Calculated properties

## hexagonal ZrTaN3 (space group P6_3cm)
r²SCAN results
density: 8.39 g/cm³
E_coh: 7.02 eV per atom
electronic density of states at the Fermi level N(E_F): 0.184 per eV per atom

## cubic PaNi5 (space group F-43m)
r²SCAN results
density: 11.23 g/cm³
energy relative to the most stable decomposition products: 19 meV per atom
E_coh: 5.28 eV per atom
electronic density of states at the Fermi level N(E_F): 0.83 per eV per atom